compound, space group, system, method, remark, result
tetragonal GeMoSi, I4mm, "+1.5% uniaxial strain along [001], other dimensions held", PBEsol, -, "density of states within about 0.2 eV of the Fermi level 0.155 states/eV per atom; mean Fermi velocity 4.346 10⁵ m/s; energy relative to the unstrained cell 3.973 meV/atom; uniaxial stress, positive in tension 5.947 GPa"
Pd2Au3Cu2Si3, P2/m, -, PBEsol, doubtful, density of states within about 0.2 eV of the Fermi level 0.303 states/eV per atom
cubic SbSn, Pm-3m, on the lattice of BiSb, r2SCAN, -, density of states within about 0.2 eV of the Fermi level 0.601 states/eV per atom; mean Fermi velocity 12.21 10⁵ m/s
VNbCN, R3m, "-2.4% biaxial strain in the (0001) plane, other dimensions held", WC, -, density of states within about 0.2 eV of the Fermi level 0.408 states/eV per atom; mean Fermi velocity 4.862 10⁵ m/s
BrPPbZr, -, nanosheet, LDA, -, density of states within about 0.2 eV of the Fermi level 0.399 states/eV per atom
IrNiSi2, Pmn21, -1.5% biaxial strain in the (001) plane, PBE, -, "density of states within about 0.2 eV of the Fermi level 0.178 states/eV per atom; energy relative to the unstrained cell 6.711 meV/atom; mean in-plane stress, positive in tension -5.281 GPa"
cubic AuInSn2, Fm-3m, -, SCAN, doubtful, density of states within about 0.2 eV of the Fermi level 0.409 states/eV per atom; mean Fermi velocity 8.131 10⁵ m/s
orthorhombic BRe3, Cmcm, at 5 GPa, PBEsol, -, density of states within about 0.2 eV of the Fermi level 0.538 states/eV per atom
RuPd, Pm-3m, -, PBE, -, density of states within about 0.2 eV of the Fermi level 1.137 states/eV per atom; mean Fermi velocity 4.653 10⁵ m/s; energy relative to the P4/mmm structure 241.6 meV/atom
Ti4Co5Ni, P4/mmm, -, AM05, -, density of states within about 0.2 eV of the Fermi level 1.169 states/eV per atom; spin polarisation near the Fermi level -14.02 %; largest spin moment on one atom 0.342 μB
tetragonal O6RuSr2Zr, I4/m, -4.5% biaxial strain in the (001) plane, r2SCAN, "doubtful: the average over energy may be far from the value at the Fermi level itself, and can even change the other way", density of states within about 0.2 eV of the Fermi level 0.281 states/eV per atom
orthorhombic Co2FePt, Pmm2, +1.6% uniaxial strain along [010], AM05, -, density of states within about 0.2 eV of the Fermi level 0.932 states/eV per atom; spin polarisation near the Fermi level -57.00 %; largest spin moment on one atom 2.744 μB